Q: What does r²SCAN-D4/SMD//B3LYP-D4 give for hydrolysis of the Ti–O bond in the TiO2 cluster model Ti(OH)2F-OTi(OH)3 by H2O in aqueous solution (3 extra explicit H2O, pure water, hydrolysis reaction) (remark: this method missed its lab check; includes the metal's uptake of water; the metal may hold too few waters; forms with a further bridge, which can be much lower, were left out)?
A: The Gibbs free energy of association of the separated reactants into the reactant complex at 25 °C is -22.8 kJ/mol, the Gibbs energy of activation Δ‡G from separated reactants (titanium–oxygen bond cleavage, T = 25 °C) is 23.1 kJ/mol and the G(product complex) − G(separated reactants) at 25 °C is 10.2 kJ/mol.

Q: What does LC-ωPBE-D3(BJ)/SMD//B3LYP-D4 give for the aqueous cleavage of the Si-O bond of Si((CH2)3NH2)(OH)2-OSiH3 (a cluster model of a low-k film or a silane's monolayer) by water (helped by H3PO4) (3 added explicit waters, c(etchant) = 1 mol/L, along the associative path) (remark: this method missed its lab check)?
A: The Gibbs free energy of association of the separated reactants into the reactant complex at 25 °C is -27.8 kJ/mol, the relative Gibbs energy of the intermediate adduct (25 °C, separated reactants taken as zero) is 33.7 kJ/mol, the Gibbs energy of the Si–O cleavage/H-transfer transition state TS2 at 25 °C relative to the reactants at infinite separation is 36.7 kJ/mol and the G(product complex) − G(separated reactants) at 25 °C is -19.3 kJ/mol.

Q: What does ωB97M-V/SMD//B3LYP-D4 give for Si-H scission by H2O (aq., SiH(GeH3)(OH)-H cluster for SiGe) (3 additional explicit water molecules, pure water, associative mechanism) (remark: this method missed its lab check)?
A: The Gibbs free energy of association of the separated reactants into the reactant complex at 25 °C is 16.2 kJ/mol, the free energy of TS1 with respect to the isolated reactants at 25 °C (Si–O formation with 2 H transfers) is 87.5 kJ/mol, the relative Gibbs energy of the intermediate adduct (25 °C, separated reactants taken as zero) is 84.6 kJ/mol, the G(TS2) − G(separated reactants) for the Si–H bond-breaking and H-transfer step at 25 °C is 108.2 kJ/mol and the G(product complex) − G(separated reactants) at 25 °C is -69.1 kJ/mol.

Q: What does ωB97M-V/SMD//B3LYP-D4 give for the aqueous cleavage of the Si-H bond of Si(SiH3)2(OH)-H (a cluster model of silicon) by HF with H3O⁺ (3 further explicit waters, etchant at 1 mol/L, its parts already together, associative path) (remark: this method missed its lab check)?
A: The Gibbs free energy of association of the separated reactants into the reactant complex at 25 °C is 25.8 kJ/mol, the free energy of TS1 with respect to the isolated reactants at 25 °C (Si–F formation with 2 H transfers) is 37.8 kJ/mol, the relative Gibbs energy of the intermediate adduct (25 °C, separated reactants taken as zero) is 12.3 kJ/mol, the ΔG(TS2) vs. separated reactants (Si-H breaks, 2 H transfers, 25 °C) is 67.3 kJ/mol and the G(product complex) − G(separated reactants) at 25 °C is -70.5 kJ/mol.

Task: estimate the ωB97M-V/SMD//B3LYP-D4 result for Ge cluster model GeH2(GeH3)-GeH3 undergoing Ge-Ge oxidation by HO2⁻ in water (microsolvated by 2 additional waters, 1 mol/L etchant, concerted oxidation) (remark: this method missed its lab check).
Answer: Gibbs free energy of association of the separated reactants into the reactant complex at 25 °C 27.0 kJ/mol, Gibbs energy of the transition state relative to the separated reactants (2 Ge-O bonds form, Ge-Ge breaks, O-O breaks and H transfer, 25 °C) 121.8 kJ/mol and G(product complex) − G(separated reactants) at 25 °C -315.1 kJ/mol

Task: estimate the ωB97M-V/C-PCM//B3LYP-D4 result for Si–O scission in SiO2 by NH2OH(aq) (attacking atom: O, cluster model: Si(OSiH3)2F-OSiH3) (3 added explicit waters, c(etchant) = 1 mol/L, along the associative path) (remark: this method missed its lab check).
Answer: Gibbs free energy of association of the separated reactants into the reactant complex at 25 °C 31.0 kJ/mol, ΔG‡(TS1) vs. separated reactants (Si–O formation, 25 °C) 55.3 kJ/mol, free-energy difference at 25 °C (first intermediate, an adduct, minus separated reactants) 23.9 kJ/mol, free energy of intermediate 2 (an adduct) with respect to the isolated reactants at 25 °C 78.6 kJ/mol and G(product complex) − G(separated reactants) at 25 °C 31.7 kJ/mol

Task: estimate the DLPNO-CCSD(T)/CBS//B3LYP-D4 plus ωB97M-V/SMD solvation result for SiF3–NHBH2 + H3O⁺(aq) (Si–N acid hydrolysis, SiBN cluster model) (3 added explicit waters, c(etchant) = 1 mol/L, along the associative path) (remark: this method missed its lab check; probably too high, as the hydronium must stay beside the bond).
Answer: Gibbs free energy of association of the separated reactants into the reactant complex at 25 °C 37.7 kJ/mol, ΔG‡(TS1) vs. separated reactants (Si–O formation, 25 °C) 61.2 kJ/mol, free-energy difference at 25 °C (first intermediate, an adduct, minus separated reactants) 60.0 kJ/mol, Gibbs energy at 25 °C of the second transition state, where the silicon–oxygen bond forms, referenced to infinitely separated reactants 96.8 kJ/mol, free energy of intermediate 2 (an adduct) with respect to the isolated reactants at 25 °C 84.2 kJ/mol and Gibbs energy ΔG of transition state 3 (hydrogen transfer step) with respect to infinitely separated reactants at 25 °C 89.3 kJ/mol

Q: What does PBE0-D3(BJ)/SMD//B3LYP-D4 give for the aqueous cleavage of the Si-C bond of Si(OH)2-CH2 in the ring Si(OH)2CH2(SiH2CH2) (a cluster model of SiC or SiCO) by water (3 additional explicit water molecules, pure water, direct pathway without an adduct) (remark: this method missed its lab check)?
A: The Gibbs free energy of association of the separated reactants into the reactant complex at 25 °C is 10.2 kJ/mol, the Gibbs energy of the transition state relative to the separated reactants (Si-O forms, Si-C breaks and 4 H transfers, 25 °C) is 119.4 kJ/mol and the G(product complex) − G(separated reactants) at 25 °C is -140.2 kJ/mol.

Q: What does r²SCAN-D4/SMD//B3LYP-D4 give for Si-H bond oxidation by H2O2 in water (SiGe cluster model Si(GeH3)(SiH3)2-H) (stepwise oxidative pathway, 1 M etchant, 3 added explicit waters) (remark: this method missed its lab check)?
A: The Gibbs free energy of association of the separated reactants into the reactant complex at 25 °C is 30.8 kJ/mol, the relative Gibbs energy of the intermediate adduct (25 °C, separated reactants taken as zero) is 88.0 kJ/mol, the relative Gibbs energy of TS2 at 25 °C (forming H–O, breaking Si–H and O–O, separated reactants = 0) is 101.1 kJ/mol and the G(product complex) − G(separated reactants) at 25 °C is -378.7 kJ/mol.

Task: estimate the LC-ωPBE-D3(BJ)/SMD//B3LYP-D4 result for Si-Ge bond oxidation by H2O2 + HF in water (SiGe, cluster model SiH(OH)2-GeH3) (multi-step oxidation pathway, 3 extra explicit waters, 1 mol L⁻¹ pre-associated etchant) (remark: this method missed its lab check).
Answer: Gibbs free energy of association of the separated reactants into the reactant complex at 25 °C 11.8 kJ/mol, relative Gibbs energy of TS1 (Si-O bond forming and H transfer, 25 °C, separated reactants taken as zero) 61.2 kJ/mol, free-energy difference at 25 °C (first intermediate, an adduct, minus separated reactants) 60.3 kJ/mol, G(TS2) − G(separated reactants) for H transfer at 25 °C 67.7 kJ/mol, free energy of intermediate 2 (an adduct) with respect to the isolated reactants at 25 °C 48.7 kJ/mol and relative Gibbs free energy G_rel of TS3 versus separated reactants, Ge-O formation, Si-Ge and O-O bond breaking and H transfer, 25 °C 102.2 kJ/mol

Task: estimate the ωB97M-V/SMD//B3LYP-D4 result for hydrolysis of the Si–Ge bond in the SiGe cluster model Si(GeH3)(OH)F-GeH3 by H2O in aqueous solution (3 additional explicit water molecules, pure water, associative mechanism) (remark: this method missed its lab check).
Answer: Gibbs free energy of association of the separated reactants into the reactant complex at 25 °C 11.5 kJ/mol, free energy of TS1 with respect to the isolated reactants at 25 °C (Si–O formation with 2 H transfers) 60.0 kJ/mol, free-energy difference at 25 °C (first intermediate, an adduct, minus separated reactants) 59.0 kJ/mol, ΔG‡(TS2) with respect to the separated reactants for Si–Ge bond scission at 25 °C 69.5 kJ/mol, ΔG(IM2) relative to isolated reactants (bond cleaved, new group on central atom, T = 25 °C) 44.2 kJ/mol and ΔG‡ of TS3 (step with 2 H transfers) with respect to the separated reactants at 25 °C 50.1 kJ/mol

Q: What does ωB97M-V/SMD//B3LYP-D4 give for the wet-etch step in which aqueous HF2⁻ and NH4⁺ together break the Ta-O bond of the Ta2O5 model TaO(OH)2-OTaO(OH)2 (microsolvated by 3 additional H2O, c(preassociated etchant) = 1 mol/L, entering ligand first adds to the metal center) (remark: this method missed its lab check; includes the metal's uptake of water; the metal may hold too few waters; forms with a further bridge, which can be much lower, were left out)?
A: The Gibbs free energy of association of the separated reactants into the reactant complex at 25 °C is -68.7 kJ/mol, the G_rel of the 1st intermediate (intact bond, new metal-bound group other than H2O, T = 25 °C, referenced to separated reactants) is -133.7 kJ/mol, the ΔG‡ of TS3 (step with 2 H transfers) with respect to the separated reactants at 25 °C is -108.0 kJ/mol, the free-energy change from the separated reactants to the third intermediate at 25 °C (scissile bond intact, incoming non-water group coordinated to the metal) is -146.2 kJ/mol and the G(product complex) − G(separated reactants) at 25 °C is -132.1 kJ/mol.

Task: estimate the LC-ωPBE-D3(BJ)/SMD//B3LYP-D4 result for Sn-N bond breaking by aqueous H3PO4 etchant on surface-oxidized Sn nitride (surface cluster model Sn(OH)3-NHSn(OH)3) (3 additional explicit water molecules, 1 M etchant, pathway in which the metal first binds the incoming group) (remark: this method missed its lab check; includes the metal's uptake of water; the metal may hold too few waters; forms with a further bridge, which can be much lower, were left out).
Answer: Gibbs free energy of association of the separated reactants into the reactant complex at 25 °C -106.7 kJ/mol, relative Gibbs energy of TS1 (Sn-O bond forming and H transfer, 25 °C, separated reactants taken as zero) -99.3 kJ/mol and G(product complex) − G(separated reactants) at 25 °C -147.4 kJ/mol

Q: What does ωB97M-V/C-PCM//B3LYP-D4 give for H3PO4-mediated hydrolytic Ge–Ge scission of GeH(GeH3)2-GeH3, a cluster model for germanium, in water (direct mechanism with no adduct intermediate, 3 additional explicit waters, etchant concentration 1 mol/L) (remark: this method missed its lab check)?
A: The Gibbs free energy of association of the separated reactants into the reactant complex at 25 °C is 44.7 kJ/mol, the ΔG of the intermediate vs. separated reactants (bond broken, new group bound to the center, 25 °C) is 191.1 kJ/mol and the G(product complex) − G(separated reactants) at 25 °C is 59.5 kJ/mol.

Task: estimate the LC-ωPBE-D3(BJ)/SMD//B3LYP-D4 result for splitting of Si(CH3)(OH)2–OSiH3 (a cluster mimicking low-k organosilica) at the Si–O bond by HF under aqueous conditions (1 further explicit water, etchant at 1 mol/L, associative path) (remark: this method missed its lab check).
Answer: Gibbs free energy of association of the separated reactants into the reactant complex at 25 °C 21.2 kJ/mol, free energy of TS1 with respect to the isolated reactants at 25 °C (Si–F formation with 2 H transfers) 90.9 kJ/mol, relative Gibbs energy of the intermediate adduct (25 °C, separated reactants taken as zero) 61.6 kJ/mol, G_rel of the second TS (Si–O bond rupture with 2 H transfers, 25 °C, isolated reactants = 0) 81.4 kJ/mol and G(product complex) − G(separated reactants) at 25 °C 10.4 kJ/mol

Q: What does LC-ωPBE-D3(BJ)/SMD//B3LYP-D4 give for the aqueous reaction Si(NH2)3-NH2 + F⁻ (Si–N cleavage, SiN_x cluster model) (6 added explicit waters, c(etchant) = 1 mol/L, along the associative path) (remark: this method missed its lab check)?
A: The Gibbs free energy of association of the separated reactants into the reactant complex at 25 °C is 7.5 kJ/mol, the ΔG‡(TS1) vs. separated reactants (Si–F formation, 25 °C) is 44.0 kJ/mol, the free-energy difference at 25 °C (first intermediate, an adduct, minus separated reactants) is 34.2 kJ/mol, the G(TS2) − G(separated reactants) for H transfer at 25 °C is 31.4 kJ/mol, the free energy of intermediate 2 (an adduct) with respect to the isolated reactants at 25 °C is 15.9 kJ/mol and the ΔG‡ for Si-N bond cleavage via TS3 measured from the separated reactants at 25 °C is 38.5 kJ/mol.